Calculated properties

At the HSE06 level, Cs₂AuAs in Cmcm shows a calculated band gap of 1.5 eV.
At the TASK level, YAgSn₂S₄ in P2/m (uniaxial strain ∥ [001]: +2%) shows a calculated band gap of 1.4 eV.
According to SG4, Zn₅SSe₃Te in Imm2 has a calculated band gap of 1.1 eV.
Experimentally, TiO2 (TiO2(B)) has a band gap of 3.0 eV (n-type). According to LDA, pyrite titanium dioxide has a calculated band gap of 1.4 eV.
According to PBE0-1/3, Hf₃ZrO₈ in P-4m2 has a calculated band gap of 7.6 eV.
At the DD-r2SCANH level, Hf₂ZrSSe₅ in Cm ((001) plane strained biaxially by -1%) shows a calculated band gap of 1.2 eV.
According to GW (G₀W₀@r2SCAN), Cd3SbBr2Cl in Pm has a calculated band gap of 1.8 eV.
According to LDA, Zn₄SiGeO₈ in F-43m has a calculated band gap of 2.0 eV.
According to r²SCAN, RuAuZn2 in Fm-3m (on the lattice of RuCuZn2) has a calculated band gap of 0.0 eV.
According to HSE06, Ba₂RuCuN in P4/mmm has a calculated band gap of 0.0 eV.
According to r2SCANh, Li₂MgCdBiSb in Pmm2 (+3.6% shear, axes [001] and [100]) has a calculated band gap of 1.2 eV.
At the HSE06 level, MoNAs in C2/m shows a calculated band gap of 0.0 eV.